SevenNet-l3i5 (machine-learned potential) predicts that Cd2LaNi (space group Cmcm) (+1.5% uniaxial strain along [010], other dimensions held) has a strain energy per atom of 1.318 meV per atom and a uniaxial stress (+ tensile, − compressive) of 1.232 GPa.
MACE-MPA-0 (machine-learned potential) gives CoSn2 (space group I4/mcm) (-2.25% uniaxial strain along [001], other dimensions held) a strain energy per atom of 5.419 meV per atom and a uniaxial stress (+ tensile, − compressive) of -4.288 GPa.
PET-OMAD-S (machine-learned potential) predicts that ordered In0.6Al0.4As0.4Sb0.6 (space group Cm, #8) ((001) in-plane biaxial strain of +2%) has a strain energy per atom of 5.520 meV per atom and a mean in-plane stress (negative in compression) of 1.477 GPa.
GGA-PBEsol gives Ba2SnTiO6 (space group Fm-3m) (-3% uniaxial strain along [110]) a strain energy per atom of 10.59 meV per atom and a uniaxial stress (+ tensile, − compressive) of -8.417 GPa.
GGA-PBEsol predicts that PbGeSi (space group P-3m1, #164) ((0001) in-plane biaxial strain of -1.2%) (remark: doubtful) has a strain energy per atom of 2.583 meV per atom.
PET-MAD-S 1.6 (machine-learned potential) predicts that Y2Ni8SiGe (space group Immm) (-1% biaxial strain in the (001) plane) has a strain energy per atom of 2.448 meV per atom and a mean in-plane stress (negative in compression) of -2.924 GPa.
rigid-ion Morse (force field) predicts that ZrGeO4 (space group I41/a) (-1.5% biaxial strain in the (001) plane, other dimensions held) has a strain energy per atom of 10.63 meV per atom and a mean in-plane stress (negative in compression) of -11.19 GPa.
PET-OMat-S (machine-learned potential) gives Ta3N5 (space group Cmcm) (+3% uniaxial strain along [001], other dimensions held) a strain energy per atom of 12.98 meV per atom and a uniaxial stress (+ tensile, − compressive) of 10.27 GPa.
r2SCAN meta-GGA predicts that stannite-type Cu2CdGeTe4 (uniaxial [001] strain of +1%) has a strain energy per atom of 0.308 meV per atom and a uniaxial stress (+ tensile, − compressive) of 0.374 GPa.
GGA-PBEsol predicts that ordered Ge0.5Si0.5O2 (space group P-42_1m, #113) ((100) in-plane biaxial strain of -1.6%) has a strain energy per atom of 6.908 meV per atom and a mean in-plane stress (negative in compression) of -7.696 GPa.
SevenNet-0 (machine-learned potential) predicts that indium aluminum arsenide (InAl2As3) (space group Imm2, #44) (uniaxial [001] strain of +1%) has a strain energy per atom of 0.413 meV per atom and a uniaxial stress (+ tensile, − compressive) of 0.523 GPa.
PET-MAD-S 1.6 (machine-learned potential) gives rhombohedral LaCuO3 (uniaxial [11-20] strain of +2%, laterally clamped) a strain energy per atom of 3.429 meV per atom and a uniaxial stress (+ tensile, − compressive) of 4.869 GPa.
SG4 predicts that LaAg2O4 (space group I41/a) (-0.75% biaxial strain in the (001) plane) has a strain energy per atom of 0.921 meV per atom and a mean in-plane stress (negative in compression) of -1.241 GPa.
PET-OMat-S (machine-learned potential) gives WZ InAs (applied [0001]–[1-100] shear of +6.75%) a strain energy per atom of 8.864 meV per atom and a shear stress of 1.417 GPa.
MACE-MPA-0 (machine-learned potential) gives Hg4SSeTe2 (space group I-4) (+2.4% biaxial strain in the (100) plane, other dimensions held) a strain energy per atom of 9.244 meV per atom and a mean in-plane stress (negative in compression) of 1.815 GPa.
PET-OMat-S (machine-learned potential) predicts that zirconium tantalum nitride (Zr4TaN4) (space group I4/m, #87) (+3% biaxial strain parallel to (001), zero out-of-plane strain) has a strain energy per atom of 35.37 meV per atom and a mean in-plane stress (negative in compression) of 13.56 GPa.
GGA-PBEsol gives ordered Hg0.2Zn0.8S0.4Te0.6 (space group R3m, #160) ((0001) in-plane biaxial strain of +0.5%) a strain energy per atom of 0.298 meV per atom and a mean in-plane stress (negative in compression) of 0.474 GPa.
PET-MAD-S 1.6+D3(BJ) (machine-learned potential) predicts that monoclinic AlNbO4 (space group C2/m) (-0.75% uniaxial strain along [010]) has a strain energy per atom of 0.548 meV per atom and a uniaxial stress (+ tensile, − compressive) of -2.058 GPa.
GFN1-xTB (tight binding) predicts that molybdenum tin selenide (Mo15Sn2Se19) (space group R-3c, #167) ((0001) in-plane biaxial strain of -2%) has a strain energy per atom of 4.004 meV per atom and a mean in-plane stress (negative in compression) of -1.494 GPa.
GGA-PBEsol gives CaSeO3 (space group P21/c) (+1.5% biaxial strain in the (010) plane, other dimensions held) a strain energy per atom of 1.974 meV per atom and a mean in-plane stress (negative in compression) of 1.811 GPa.
GGA-PBEsol gives Cu2GaAlSe4 (space group Aem2) (+3.6% biaxial strain in the (001) plane, other dimensions held) a strain energy per atom of 23.91 meV per atom and a mean in-plane stress (negative in compression) of 4.583 GPa.
PET-OMat-S (machine-learned potential) predicts that platinum palladium nickel silicide (PtPd3Ni2Si3) (space group Amm2, #38) ((001) in-plane biaxial strain of +0.75%) has a strain energy per atom of 0.911 meV per atom and a mean in-plane stress (negative in compression) of 1.501 GPa.
PET-OMat-S+D3(BJ) (machine-learned potential) predicts that double perovskite Ba2MgUO6 (+3% biaxial strain parallel to (111), zero out-of-plane strain) has a strain energy per atom of 20.21 meV per atom and a mean in-plane stress (negative in compression) of 6.786 GPa.
PET-OMat-S (machine-learned potential) predicts that TiW2Mo4Al (space group R3m) (+1% uniaxial strain along [0001]) has a strain energy per atom of 1.118 meV per atom and a uniaxial stress (+ tensile, − compressive) of 2.237 GPa.
r2SCAN meta-GGA gives hafnium niobium oxide (Hf3NbO8) (space group Cmmm, #65) (uniaxial [001] strain of +2%, laterally clamped) a strain energy per atom of 5.262 meV per atom and a uniaxial stress (+ tensile, − compressive) of 7.884 GPa.
PET-OMAD-S (machine-learned potential) predicts that La2Pt8NiPd intermetallic (space group P6/mmm, #191) ((10-10) in-plane biaxial strain of -1%) has a strain energy per atom of 3.138 meV per atom and a mean in-plane stress (negative in compression) of -2.825 GPa.
GGA-PBEsol gives AuIn2 intermetallic (space group Pnma, #62) ((001) in-plane biaxial strain of -2%) (remark: doubtful) a strain energy per atom of 6.159 meV per atom.
PET-OMat-S (machine-learned potential) predicts that lithium nickel bromide (Li2NiBr5) (space group Cm, #8) ((010) in-plane biaxial strain of +0.8%) has a strain energy per atom of 0.197 meV per atom and a mean in-plane stress (negative in compression) of 0.139 GPa.
MACE-MPA-0 (machine-learned potential) gives GeSi5 (space group P2/c) (+3% biaxial strain in the (001) plane) a strain energy per atom of 14.32 meV per atom and a mean in-plane stress (negative in compression) of 3.651 GPa.
EAM (force field) gives WMo2Ni2 intermetallic (space group I4mm, #107) (uniaxial [001] strain of -2.4%, laterally clamped) (remark: doubtful: it relaxed to a cell whose proportions differ from the given one's by over 8%) a strain energy per atom of 6.951 meV per atom and a uniaxial stress (+ tensile, − compressive) of -6.712 GPa.
GGA-PBEsol predicts that Sr2Bi2O2Se3 (space group C2/m) (+1.5% biaxial strain in the (001) plane) has a strain energy per atom of 2.870 meV per atom and a mean in-plane stress (negative in compression) of 1.321 GPa.
PET-MAD-S 1.6 (machine-learned potential) gives W5Al2C3 (space group R-3m) (-4.5% biaxial strain in the (11-20) plane) a strain energy per atom of 74.81 meV per atom and a mean in-plane stress (negative in compression) of -21.03 GPa.